Simulation summary

Calculations on MgPd2In2 (P-3m1, No. 164) with r²SCAN yield an interband part of Im ε(ω) at a photon energy of 0.5 eV of 18, an interband part of Im ε(ω) at a photon energy of 0.75 eV of 12, an interband part of Im ε(ω) at a photon energy of 1 eV of 16, an interband part of Im ε(ω) at a photon energy of 1.25 eV of 13, an interband part of Im ε(ω) at a photon energy of 1.5 eV of 7.3 and an interband part of Im ε(ω) at a photon energy of 2 eV of 7.0.
Calculations on inverse trirutile Cr2WO6 with HSE yield a size of the largest magnetic moment inside any chromium atomic sphere of 2.43 Bohr magnetons. Experiment gives Cr2WO6 (P42/mnm) an ordered moment of 2.14 μB (for Cr, 4.2 K).
With r²SCAN, we obtain for Sr2Cu3AgGa4 (P-4m2) a density of states at the Fermi level of 0.46 per eV per atom.
Calculations on Mg3NiCl8 (R-3m, No. 166) with r2SCAN+U+rVV10 shifted to the HSE06 gap yield an ordinary refractive index at 589 nm of 1.78 and a real part of the refractive index for E ∥ c at 589 nm of 1.74.